Relaxed structures from a DFT study of these cases:
- (tert-butylimido)tris(dimethylamido)tantalum adsorbed on a full inhibitor layer of aniline (bound by aniline → C6H6N* + ½ H2; 2.7 per nm²) on bare W(110)
- the reaction Ta(NtBu)(NMe2)3 → C10H26N4Ta* + H* (by C-H scission; Ta(NtBu)(NMe2)3 = (tert-butylimido)tris(dimethylamido)tantalum) at a full inhibitor layer of aniline (bound by aniline → C6H6N* + ½ H2; 2.7 per nm²) on bare W(110)
- the reaction [C6H5N]H* + Ta(NtBu)(NMe2)3 → [C6H5N]Ta(NtBu)(NMe2)2* + HNMe2 (Ta(NtBu)(NMe2)3 = (tert-butylimido)tris(dimethylamido)tantalum) at a full inhibitor layer of aniline (bound by aniline → C6H6N* + ½ H2; 2.7 per nm²) on bare W(110)
- the reaction Ta(NtBu)(NMe2)3 → Ta(NtBu)(NMe2)2* + NMe2* (Ta(NtBu)(NMe2)3 = (tert-butylimido)tris(dimethylamido)tantalum) at a full inhibitor layer of aniline (bound by aniline → C6H6N* + ½ H2; 2.7 per nm²) on bare W(110)
- (tert-butylimido)tris(dimethylamido)tantalum adsorbed on a full inhibitor layer of aniline (bound by aniline → C6H6N* + ½ H2; 2.7 per nm²), less one molecule per cell, on bare W(110)
- the reaction Ta(NtBu)(NMe2)3 → C10H26N4Ta* + H* (by C-H scission; Ta(NtBu)(NMe2)3 = (tert-butylimido)tris(dimethylamido)tantalum) at a full inhibitor layer of aniline (bound by aniline → C6H6N* + ½ H2; 2.7 per nm²), less one molecule per cell, on bare W(110)
- the reaction [C6H5N]H* + Ta(NtBu)(NMe2)3 → [C6H5N]Ta(NtBu)(NMe2)2* + HNMe2 (Ta(NtBu)(NMe2)3 = (tert-butylimido)tris(dimethylamido)tantalum) at a full inhibitor layer of aniline (bound by aniline → C6H6N* + ½ H2; 2.7 per nm²), less one molecule per cell, on bare W(110)
- the reaction Ta(NtBu)(NMe2)3 → Ta(NtBu)(NMe2)2* + NMe2* (Ta(NtBu)(NMe2)3 = (tert-butylimido)tris(dimethylamido)tantalum) at a full inhibitor layer of aniline (bound by aniline → C6H6N* + ½ H2; 2.7 per nm²), less one molecule per cell, on bare W(110)

They can include metastable forms and reference structures, such as a clean host or a free molecule. Learned potentials proposed many of the starting structures, and made any amorphous part.

A slab (C34H51N8TaW84), relaxed in r2SCAN+rVV10 with the first 42 atoms held:
178
Lattice="12.9382 0 0 -5.9863 11.47 0 0 0 30" pbc="T T F"
W 3.862 0.273 6
W 11.586 0.819 6
W 6.373 1.365 6
W 1.159 1.912 6
W 8.883 2.458 6
W 3.669 3.004 6
W -1.545 3.55 6
W 6.179 4.096 6
W 0.965 4.643 6
W 8.69 5.189 6
W 3.476 5.735 6
W -1.738 6.281 6
W 5.986 6.827 6
W 0.772 7.374 6
W 8.497 7.92 6
W 3.283 8.466 6
W -1.931 9.012 6
W 5.793 9.558 6
W 0.579 10.104 6
W -4.635 10.651 6
W 3.09 11.197 6
W 0 0 8.235
W 7.724 0.546 8.235
W 2.51 1.092 8.235
W 10.235 1.639 8.235
W 5.021 2.185 8.235
W -0.193 2.731 8.235
W 7.531 3.277 8.235
W 2.317 3.823 8.235
W 10.042 4.37 8.235
W 4.828 4.916 8.235
W -0.386 5.462 8.235
W 7.338 6.008 8.235
W 2.124 6.554 8.235
W -3.09 7.101 8.235
W 4.635 7.647 8.235
W -0.579 8.193 8.235
W 7.145 8.739 8.235
W 1.931 9.285 8.235
W -3.283 9.832 8.235
W 4.441 10.378 8.235
W -0.772 10.924 8.235
W 3.871 0.272 10.446
W 0.76 7.402 10.432
W 3.287 8.451 10.444
W 0.589 10.107 10.431
W 3.116 11.169 10.416
W 11.592 0.84 10.464
W 6.349 1.365 10.462
W 1.153 1.916 10.529
W 8.889 2.464 10.478
W 3.637 3.012 10.484
W -1.551 3.551 10.453
W 6.2 4.077 10.459
W 0.964 4.646 10.495
W 8.696 5.185 10.477
W 3.46 5.742 10.486
W -1.753 6.291 10.478
W 5.995 6.819 10.461
W 8.493 7.922 10.493
W -1.934 9.023 10.486
W 5.809 9.554 10.519
W -4.629 10.654 10.508
W 7.845 0.533 12.566
W 10.254 1.715 12.609
W 4.845 4.863 12.637
W -0.388 5.516 12.553
W 7.298 5.997 12.649
W -0.6 8.243 12.629
W -3.281 9.801 12.646
W 4.405 10.415 12.582
W 2.631 1.068 12.699
W 5.037 2.155 12.655
W -0.181 2.772 12.69
W 7.512 3.283 12.716
W 9.99 4.368 12.673
W 2.07 6.566 12.66
W -3.039 7.111 12.717
W 4.621 7.627 12.716
W 7.098 8.736 12.705
W 1.924 9.24 12.67
W -0.687 10.93 12.708
W 12.789 0.012 12.835
W 2.272 3.906 12.866
N 6.314 2.164 14.362
N 2.662 5.572 14.422
N 9.943 5.706 14.449
C 6.658 0.767 14.543
N 0.997 3.123 14.47
C 4.041 5.985 14.585
C -5.081 10.38 14.635
C 2.489 10.537 14.649
C -3.732 11.053 14.585
C 8.079 0.483 14.716
C 1.015 1.72 14.69
C 2.299 1.046 14.814
C 4.983 4.903 14.816
C 6.404 5.254 14.816
H 9.037 5.471 14.843
C 5.817 7.685 14.818
C 0.104 9.838 14.785
C 6.842 6.626 14.856
C 4.406 7.362 14.881
C 1.528 9.473 14.853
C -0.345 11.224 14.853
C -0.217 1.065 15.026
H 7.905 9.351 14.998
H 3.515 10.341 14.993
H -0.787 7.121 15.05
H -2.941 10.509 15.112
C 6.691 11.127 15.085
H 8.71 1.189 15.248
H 6.046 2.633 15.229
H 0.599 3.669 15.233
H -0.583 9.119 15.234
H 11.873 1.667 15.336
H 7.071 4.526 15.272
H 2.12 5.533 15.285
H 6.075 8.607 15.324
H 4.633 4.054 15.399
H 7.739 6.846 15.429
H 3.714 8.012 15.402
H 4.791 0.03 15.472
H 3.013 1.461 15.523
C -2.036 5.436 15.455
H 1.798 8.624 15.473
H 5.851 10.621 15.542
C -0.912 6.238 15.665
H 9.841 3.7 16.135
C -2.237 4.339 16.309
H 7.93 2.606 16.649
C -0.021 5.959 16.702
H 0.819 6.625 16.874
H 7.231 0.235 17.068
H 1.447 1.9 17.22
H 3.388 5.602 17.199
C -1.355 4.069 17.342
H 5.916 5.872 17.279
C -0.239 4.881 17.548
H -3.396 11.303 17.467
C 7.657 2.806 17.696
H 2.202 3.395 17.801
H 7.372 3.854 17.783
H -1.537 3.221 17.994
C 6.944 0.545 18.079
N 6.572 1.95 18.127
C 1.989 2.359 18.057
H 3.25 7.123 18.104
C 3.341 6.037 18.2
H 5.752 7.349 18.239
N 3.225 1.651 18.332
H 8.561 2.644 18.303
C 5.831 6.259 18.294
C 3.002 0.218 18.41
H 0.433 4.683 18.372
H 0.12 11.373 18.371
H -2.052 11.146 18.599
H 2.454 5.656 18.709
H 7.785 0.327 18.755
H 6.738 6.004 18.846
H 1.31 2.348 18.925
N 4.722 4.23 19.031
C 4.602 5.661 18.987
Ta 4.895 2.464 19.092
H -3.689 11.425 19.213
C 4.495 6.214 20.412
H 4.391 7.302 20.394
H -0.609 11.428 20.48
H 3.627 5.792 20.921
N 5.045 1.975 21.018
H 5.391 5.963 20.983
C 5.285 0.588 21.37
H 6.215 0.475 21.944
H 4.746 3.836 21.92
H 4.465 0.178 21.976
C 4.933 2.803 22.201
H 4.112 2.461 22.847
H 5.854 2.765 22.801

A slab (C34H51N8TaW84), relaxed in r2SCAN+rVV10 with the first 42 atoms held:
178
Lattice="12.9382 0 0 -5.9863 11.47 0 0 0 30" pbc="T T F"
W 3.862 0.273 6
W 11.586 0.819 6
W 6.373 1.365 6
W 1.159 1.912 6
W 8.883 2.458 6
W 3.669 3.004 6
W -1.545 3.55 6
W 6.179 4.096 6
W 0.965 4.643 6
W 8.69 5.189 6
W 3.476 5.735 6
W -1.738 6.281 6
W 5.986 6.827 6
W 0.772 7.374 6
W 8.497 7.92 6
W 3.283 8.466 6
W -1.931 9.012 6
W 5.793 9.558 6
W 0.579 10.104 6
W -4.635 10.651 6
W 3.09 11.197 6
W 0 0 8.235
W 7.724 0.546 8.235
W 2.51 1.092 8.235
W 10.235 1.639 8.235
W 5.021 2.185 8.235
W -0.193 2.731 8.235
W 7.531 3.277 8.235
W 2.317 3.823 8.235
W 10.042 4.37 8.235
W 4.828 4.916 8.235
W -0.386 5.462 8.235
W 7.338 6.008 8.235
W 2.124 6.554 8.235
W -3.09 7.101 8.235
W 4.635 7.647 8.235
W -0.579 8.193 8.235
W 7.145 8.739 8.235
W 1.931 9.285 8.235
W -3.283 9.832 8.235
W 4.441 10.378 8.235
W -0.772 10.924 8.235
W 3.871 0.272 10.445
W 0.76 7.403 10.433
W 3.286 8.451 10.445
W 0.589 10.106 10.432
W 3.115 11.169 10.417
W 11.592 0.839 10.464
W 6.35 1.365 10.462
W 1.153 1.916 10.529
W 8.89 2.464 10.477
W 3.638 3.013 10.483
W -1.551 3.551 10.453
W 6.2 4.077 10.459
W 0.964 4.646 10.496
W 8.696 5.185 10.477
W 3.46 5.743 10.486
W -1.754 6.29 10.478
W 5.995 6.819 10.462
W 8.493 7.922 10.493
W -1.934 9.022 10.485
W 5.808 9.553 10.519
W -4.629 10.654 10.507
W 7.843 0.533 12.566
W 10.253 1.713 12.608
W 4.846 4.863 12.637
W -0.388 5.516 12.553
W 7.298 5.998 12.649
W -0.601 8.242 12.629
W -3.28 9.801 12.644
W 4.406 10.415 12.58
W 2.631 1.068 12.694
W 5.038 2.154 12.655
W -0.18 2.771 12.69
W 7.511 3.282 12.716
W 9.989 4.367 12.673
W 2.07 6.567 12.661
W -3.038 7.109 12.717
W 4.621 7.628 12.717
W 7.099 8.735 12.705
W 1.924 9.242 12.676
W -0.688 10.929 12.707
W 12.79 0.011 12.834
W 2.273 3.907 12.865
N 6.313 2.16 14.363
N 2.665 5.574 14.422
N 9.948 5.702 14.45
N 0.999 3.125 14.471
C 6.662 0.764 14.55
C 4.043 5.986 14.586
C -5.078 10.381 14.634
C -3.729 11.056 14.578
C 8.08 0.478 14.721
C 1.017 1.723 14.694
C 2.491 10.532 14.666
C 2.301 1.048 14.81
C 4.987 4.904 14.815
C 6.407 5.257 14.813
H 9.045 5.466 14.848
C 5.819 7.687 14.817
C 0.106 9.831 14.779
C 6.844 6.629 14.854
C 4.408 7.362 14.882
C 1.53 9.47 14.86
C -0.342 11.219 14.851
C -0.215 1.066 15.026
H 7.91 9.353 15
H 3.515 10.336 15.011
H -0.793 7.129 15.068
H -2.936 10.51 15.1
C 6.694 11.128 15.084
H 8.717 1.188 15.24
H 6.038 2.629 15.228
H 0.599 3.672 15.232
H -0.581 9.111 15.226
H 11.874 1.667 15.334
H 7.075 4.529 15.267
H 2.124 5.532 15.286
H 6.076 8.61 15.325
H 4.637 4.055 15.398
C -2.024 5.426 15.447
H 7.743 6.849 15.426
H 3.717 8.011 15.407
H 4.794 0.022 15.471
H 3.02 1.467 15.511
H 1.797 8.616 15.474
H 5.855 10.621 15.542
C -0.907 6.234 15.667
H 9.87 3.672 16.105
C -2.213 4.314 16.287
H 7.934 2.594 16.556
C -0.005 5.943 16.692
H 0.83 6.613 16.872
H 7.309 0.172 17.212
H 1.537 1.91 17.291
C -1.321 4.032 17.307
H 3.335 5.508 17.277
H 5.86 5.89 17.25
H -3.247 11.323 17.267
C -0.209 4.848 17.519
C 7.664 2.865 17.587
H 7.302 3.892 17.589
H -1.492 3.172 17.946
N 6.657 1.976 18.122
C 3.238 0.118 18.209
C 7.131 0.604 18.204
C 2.026 2.187 18.235
H 8.59 2.827 18.183
H 3.219 7.051 18.151
H 5.707 7.348 18.24
H -1.756 11.127 18.184
H 2.139 3.269 18.259
H 0.47 4.642 18.335
C 3.327 5.968 18.268
C 5.81 6.26 18.275
N 3.327 1.559 18.361
H 0.412 11.433 18.707
H 8.065 0.54 18.782
H 2.465 5.593 18.824
H 6.745 6.015 18.783
N 4.789 4.199 19.047
C 4.625 5.625 19.01
H -3.32 11.122 19.026
H 1.349 1.889 19.052
Ta 4.974 2.433 19.101
C 4.555 6.171 20.44
H 4.379 7.25 20.432
H -1.119 11.367 20.502
N 5.163 1.925 21.019
H 3.746 5.689 20.992
H 5.494 5.981 20.963
C 5.078 0.522 21.376
H 6.012 0.157 21.826
H 5.435 3.802 21.895
H 4.268 0.343 22.098
C 5.392 2.754 22.183
H 6.336 2.49 22.681
H 4.588 2.629 22.923

A slab (C34H51N8TaW84), relaxed in r2SCAN+rVV10 with the first 42 atoms held:
178
Lattice="12.9382 0 0 -5.9863 11.47 0 0 0 30" pbc="T T F"
W 3.862 0.273 6
W 11.586 0.819 6
W 6.373 1.365 6
W 1.159 1.912 6
W 8.883 2.458 6
W 3.669 3.004 6
W -1.545 3.55 6
W 6.179 4.096 6
W 0.965 4.643 6
W 8.69 5.189 6
W 3.476 5.735 6
W -1.738 6.281 6
W 5.986 6.827 6
W 0.772 7.374 6
W 8.497 7.92 6
W 3.283 8.466 6
W -1.931 9.012 6
W 5.793 9.558 6
W 0.579 10.104 6
W -4.635 10.651 6
W 3.09 11.197 6
W 0 0 8.235
W 7.724 0.546 8.235
W 2.51 1.092 8.235
W 10.235 1.639 8.235
W 5.021 2.185 8.235
W -0.193 2.731 8.235
W 7.531 3.277 8.235
W 2.317 3.823 8.235
W 10.042 4.37 8.235
W 4.828 4.916 8.235
W -0.386 5.462 8.235
W 7.338 6.008 8.235
W 2.124 6.554 8.235
W -3.09 7.101 8.235
W 4.635 7.647 8.235
W -0.579 8.193 8.235
W 7.145 8.739 8.235
W 1.931 9.285 8.235
W -3.283 9.832 8.235
W 4.441 10.378 8.235
W -0.772 10.924 8.235
W 3.882 0.272 10.445
W -1.536 3.552 10.433
W 0.747 7.401 10.447
W 3.275 8.453 10.444
W 3.106 11.168 10.424
W 11.595 0.836 10.451
W 6.371 1.375 10.475
W 1.164 1.918 10.525
W 8.885 2.463 10.49
W 3.652 3.02 10.477
W 6.205 4.085 10.471
W 0.975 4.637 10.482
W 8.689 5.178 10.484
W 3.463 5.747 10.479
W -1.762 6.285 10.463
W 5.993 6.82 10.465
W 8.477 7.92 10.463
W -1.932 9.016 10.497
W 5.797 9.551 10.509
W 0.573 10.104 10.469
W -4.626 10.658 10.495
W -0.43 5.465 12.512
W 7.847 0.531 12.633
W 10.285 1.672 12.557
W 5.051 2.175 12.639
W 4.842 4.883 12.638
W 2.073 6.565 12.635
W -3.309 9.835 12.613
W 4.4 10.413 12.584
W 2.64 1.082 12.693
W -0.148 2.74 12.699
W 10.012 4.324 12.696
W 7.325 6.049 12.672
W -3.071 7.081 12.677
W 4.612 7.644 12.718
W -0.673 8.22 12.737
W 7.095 8.751 12.684
W 1.894 9.225 12.703
W -0.71 10.93 12.709
W 12.79 0.004 12.813
W 7.564 3.265 12.793
W 2.287 3.93 12.863
N 6.206 2.142 14.4
N 2.598 5.631 14.436
C 6.548 0.742 14.536
N 1.06 3.146 14.473
H -0.902 5.243 14.48
N -1.824 7.236 14.498
C 3.978 6.03 14.595
C -5.072 10.394 14.623
C -3.722 11.061 14.587
H -1.447 11.376 14.646
C 1.097 1.745 14.677
N 9.169 4.19 14.651
C 0.108 9.758 14.656
C 2.451 10.575 14.652
C 7.96 0.488 14.777
C 2.351 1.054 14.817
C 4.887 4.927 14.813
H 8.78 5.117 14.789
C 6.307 5.23 14.804
C 5.815 7.672 14.817
C 1.543 9.458 14.841
C 6.81 6.581 14.878
C 4.392 7.392 14.888
C -0.15 1.104 14.954
H 7.892 9.368 14.997
H 3.484 10.429 15
C -0.412 11.16 15.01
C 6.706 11.165 15.039
C -1.071 6.149 15.127
H -0.502 8.969 15.086
H 10.258 1.83 15.193
H 0.667 3.679 15.246
H 6.94 4.46 15.227
H -2.969 10.555 15.189
H 11.993 1.738 15.295
H 5.92 2.59 15.272
H 2.057 5.625 15.3
H 6.098 8.594 15.313
H -2.964 8.819 15.277
H 8.512 1.209 15.359
H 4.511 4.063 15.355
H 3.717 8.076 15.387
H 3.071 1.44 15.536
H -0.12 6.511 15.542
H 7.666 6.763 15.525
H 1.801 8.667 15.541
H 5.86 10.689 15.52
C -2.427 7.947 15.625
C 9.514 3.692 15.9
H -1.648 5.685 15.94
C 10.106 2.44 16.078
H -3.137 7.29 16.142
H -1.694 8.266 16.385
H 8.802 5.43 16.962
C 9.287 4.462 17.06
H 1.294 0.067 17.154
Ta -0.606 11.409 17.217
H 7.526 2.02 17.274
C 10.49 1.985 17.333
H 6.659 3.552 17.268
H -4.191 9.059 17.267
H 8.296 0.029 17.41
H 10.963 1.011 17.423
N 5.44 1.875 17.649
H 2.749 9.808 17.631
H 4.338 3.667 17.659
C 6.714 2.571 17.755
N -2.182 10.861 17.819
C 2.146 10.626 18.048
H 3.41 2.206 18.053
N 0.74 10.259 18.1
C 1.491 0.084 18.225
C 4.369 2.701 18.181
C 9.672 4.01 18.312
C -3.861 9.149 18.303
H 1.078 8.209 18.428
H 1.751 1.103 18.515
C 10.283 2.768 18.463
H -3.067 8.421 18.48
C -3.372 10.573 18.583
H 6.994 2.742 18.802
H -5.413 11.28 18.752
H -0.523 8.803 18.915
C 0.536 9.053 18.877
H 8.232 8.907 18.951
H 2.533 10.863 19.048
H 4.523 2.91 19.249
H 9.49 4.636 19.179
H 10.588 2.416 19.441
H 0.908 9.173 19.905
C -3.024 10.71 20.072
H 3.33 0.247 20.278
H -2.245 9.998 20.349
H -3.904 10.525 20.692

A slab (C34H51N8TaW84), relaxed in r2SCAN+rVV10 with the first 42 atoms held:
178
Lattice="12.9382 0 0 -5.9863 11.47 0 0 0 30" pbc="T T F"
W 3.862 0.273 6
W 11.586 0.819 6
W 6.373 1.365 6
W 1.159 1.912 6
W 8.883 2.458 6
W 3.669 3.004 6
W -1.545 3.55 6
W 6.179 4.096 6
W 0.965 4.643 6
W 8.69 5.189 6
W 3.476 5.735 6
W -1.738 6.281 6
W 5.986 6.827 6
W 0.772 7.374 6
W 8.497 7.92 6
W 3.283 8.466 6
W -1.931 9.012 6
W 5.793 9.558 6
W 0.579 10.104 6
W -4.635 10.651 6
W 3.09 11.197 6
W 0 0 8.235
W 7.724 0.546 8.235
W 2.51 1.092 8.235
W 10.235 1.639 8.235
W 5.021 2.185 8.235
W -0.193 2.731 8.235
W 7.531 3.277 8.235
W 2.317 3.823 8.235
W 10.042 4.37 8.235
W 4.828 4.916 8.235
W -0.386 5.462 8.235
W 7.338 6.008 8.235
W 2.124 6.554 8.235
W -3.09 7.101 8.235
W 4.635 7.647 8.235
W -0.579 8.193 8.235
W 7.145 8.739 8.235
W 1.931 9.285 8.235
W -3.283 9.832 8.235
W 4.441 10.378 8.235
W -0.772 10.924 8.235
W 3.882 0.272 10.445
W 11.594 0.835 10.449
W -1.536 3.552 10.433
W 0.747 7.401 10.446
W 3.275 8.453 10.444
W 3.106 11.169 10.423
W 6.371 1.375 10.475
W 1.164 1.918 10.524
W 8.885 2.464 10.491
W 3.652 3.019 10.478
W 6.205 4.084 10.472
W 0.975 4.638 10.481
W 8.688 5.178 10.485
W 3.464 5.748 10.479
W -1.763 6.285 10.463
W 5.993 6.819 10.465
W 8.477 7.919 10.463
W -1.933 9.015 10.496
W 5.797 9.55 10.508
W 0.573 10.104 10.469
W -4.627 10.658 10.494
W -0.429 5.466 12.511
W 7.848 0.531 12.633
W 10.286 1.672 12.556
W 5.051 2.174 12.641
W 4.842 4.881 12.638
W 2.073 6.566 12.634
W -3.31 9.836 12.613
W 4.4 10.414 12.584
W 2.64 1.084 12.694
W -0.149 2.74 12.696
W 10.013 4.325 12.695
W 7.323 6.049 12.675
W -3.07 7.082 12.679
W 4.612 7.643 12.717
W -0.672 8.221 12.736
W 7.095 8.749 12.681
W 1.894 9.226 12.702
W -0.711 10.93 12.709
W 12.79 0.003 12.809
W 7.565 3.264 12.795
W 2.287 3.931 12.861
N 6.199 2.141 14.404
N 2.597 5.633 14.437
C 6.543 0.74 14.534
N 1.059 3.146 14.469
H -0.895 5.252 14.485
N -1.826 7.24 14.5
N 9.161 4.183 14.647
C 3.977 6.029 14.598
C -5.068 10.394 14.622
C 2.452 10.578 14.644
C -3.72 11.063 14.588
H -1.448 11.369 14.649
C 1.097 1.744 14.673
C 0.112 9.755 14.654
C 7.957 0.49 14.773
C 2.352 1.055 14.818
C 4.884 4.926 14.814
H 8.775 5.111 14.787
C 6.304 5.226 14.808
C 5.819 7.669 14.811
C 1.548 9.458 14.839
C 6.81 6.575 14.883
C 4.394 7.391 14.886
C -0.15 1.103 14.951
H 7.896 9.369 14.999
H 3.487 10.436 14.991
C -0.412 11.156 15.01
C 6.708 11.164 15.035
C -1.075 6.154 15.133
H -0.496 8.964 15.082
H 10.255 1.823 15.183
H 0.666 3.678 15.243
H 6.935 4.454 15.229
H -2.967 10.558 15.192
H 11.993 1.735 15.293
H 5.909 2.583 15.278
H 4.506 4.059 15.349
H 2.054 5.628 15.299
H 6.103 8.591 15.307
H -2.965 8.825 15.275
H 8.503 1.21 15.362
H 3.721 8.08 15.38
H 3.07 1.443 15.538
H 7.664 6.756 15.533
H 1.807 8.67 15.542
H 5.863 10.687 15.517
H -0.129 6.517 15.556
C -2.429 7.954 15.626
C 9.51 3.684 15.896
H -1.657 5.686 15.94
C 10.103 2.432 16.07
H -3.139 7.298 16.144
H -1.695 8.274 16.385
H 8.803 5.42 16.961
H 1.296 0.088 17.146
C 9.285 4.452 17.056
Ta -0.612 11.405 17.218
H 7.534 2.002 17.327
C 10.487 1.973 17.323
H 6.678 3.54 17.279
H -4.207 9.073 17.261
H 10.96 0.999 17.411
H 2.301 11.46 17.362
N 5.438 1.873 17.64
H 4.361 3.68 17.643
H 2.731 9.779 17.655
C 6.712 2.563 17.777
N -2.189 10.862 17.821
H 3.396 2.227 17.967
C 2.137 10.618 18.04
C 4.357 2.703 18.145
N 0.728 10.262 18.117
C 1.488 0.101 18.219
C 9.671 3.997 18.307
C -3.88 9.161 18.298
H 1.753 1.117 18.514
C 10.28 2.753 18.456
H 1.061 8.224 18.519
H -3.091 8.429 18.479
C -3.383 10.582 18.581
H -5.422 11.301 18.739
H 6.962 2.742 18.83
H 8.208 8.924 18.944
C 0.524 9.086 18.939
H -0.535 8.841 18.99
H 2.533 10.896 19.026
H 4.467 2.887 19.223
H 9.491 4.621 19.176
H 10.584 2.399 19.433
H 0.901 9.242 19.96
C -3.041 10.719 20.071
H 3.322 0.253 20.276
H -2.272 9.999 20.355
H -3.928 10.545 20.686

A slab (C24H24N4W84), relaxed in r2SCAN+rVV10 with the first 42 atoms held:
136
Lattice="12.9382 0 0 -5.9863 11.47 0 0 0 25" pbc="T T F"
W 3.862 0.273 6
W 11.586 0.819 6
W 6.373 1.365 6
W 1.159 1.912 6
W 8.883 2.458 6
W 3.669 3.004 6
W -1.545 3.55 6
W 6.179 4.096 6
W 0.965 4.643 6
W 8.69 5.189 6
W 3.476 5.735 6
W -1.738 6.281 6
W 5.986 6.827 6
W 0.772 7.374 6
W 8.497 7.92 6
W 3.283 8.466 6
W -1.931 9.012 6
W 5.793 9.558 6
W 0.579 10.104 6
W -4.635 10.651 6
W 3.09 11.197 6
W 0 0 8.235
W 7.724 0.546 8.235
W 2.51 1.092 8.235
W 10.235 1.639 8.235
W 5.021 2.185 8.235
W -0.193 2.731 8.235
W 7.531 3.277 8.235
W 2.317 3.823 8.235
W 10.042 4.37 8.235
W 4.828 4.916 8.235
W -0.386 5.462 8.235
W 7.338 6.008 8.235
W 2.124 6.554 8.235
W -3.09 7.101 8.235
W 4.635 7.647 8.235
W -0.579 8.193 8.235
W 7.145 8.739 8.235
W 1.931 9.285 8.235
W -3.283 9.832 8.235
W 4.441 10.378 8.235
W -0.772 10.924 8.235
W 3.874 0.271 10.441
W 0.754 7.401 10.442
W 3.287 8.449 10.448
W 0.593 10.106 10.433
W 3.126 11.183 10.433
W 11.594 0.834 10.465
W 6.359 1.361 10.46
W 1.154 1.915 10.525
W 8.892 2.458 10.498
W 3.639 3.014 10.478
W -1.559 3.548 10.464
W 6.199 4.082 10.468
W 0.962 4.649 10.489
W 8.685 5.182 10.457
W 3.459 5.747 10.489
W -1.755 6.281 10.463
W 5.996 6.819 10.462
W 8.491 7.913 10.479
W -1.922 9.028 10.479
W 5.808 9.553 10.515
W -4.625 10.654 10.498
W 7.865 0.53 12.621
W 4.851 4.87 12.639
W -0.439 5.51 12.576
W -3.099 7.121 12.614
W -0.621 8.221 12.648
W -3.278 9.81 12.635
W 4.421 10.433 12.589
W 2.643 1.055 12.701
W 10.259 1.714 12.693
W 5.02 2.156 12.652
W -0.137 2.771 12.665
W 7.461 3.271 12.666
W 10.019 4.382 12.678
W 7.347 6.006 12.696
W 2.051 6.561 12.672
W 4.631 7.622 12.723
W 7.099 8.729 12.698
W 1.936 9.241 12.658
W -0.676 10.929 12.696
W 12.82 0.013 12.811
W 2.289 3.909 12.858
N 6.228 2.086 14.378
N 2.677 5.574 14.426
C 6.565 0.679 14.536
N 1.05 3.077 14.453
N 9.94 3.187 14.491
C 4.058 5.983 14.591
C -5.026 10.335 14.624
C -3.68 11.007 14.59
C 1.081 1.671 14.662
C 0.068 9.733 14.69
C 2.434 10.492 14.683
C 7.986 0.422 14.767
C 2.357 0.998 14.823
H 9.038 2.798 14.763
C 4.991 4.898 14.831
C 5.857 7.658 14.83
C 1.5 9.4 14.825
C -0.42 11.113 14.83
C 6.407 5.231 14.88
C 6.857 6.582 14.919
C 4.435 7.36 14.883
C -0.155 1.014 14.989
H -1.467 5.354 14.973
H 7.955 9.305 14.985
H 3.456 10.317 15.042
H -0.609 8.964 15.086
H -2.897 10.453 15.111
C 6.751 11.083 15.065
H 6.01 2.57 15.25
H 0.642 3.607 15.221
H 11.945 1.608 15.321
H 7.082 4.485 15.29
H 2.145 5.526 15.294
H 6.122 8.583 15.326
H 8.536 1.091 15.42
H 4.615 4.03 15.363
H 7.781 6.789 15.446
H 3.754 8.014 15.414
H 1.761 8.55 15.448
H 3.066 1.416 15.532
H 5.9 10.582 15.507
H -1.263 11.346 15.472
C 10.621 3.513 15.693
C -1.504 4.646 15.804
H 9.826 1.834 16.781
C 10.47 2.707 16.83
C -0.804 4.913 16.976
H -0.186 5.804 17.029
C 11.153 2.986 18.005
C -0.93 4.08 18.082
H 11.021 2.336 18.862
H -0.393 4.293 18.997
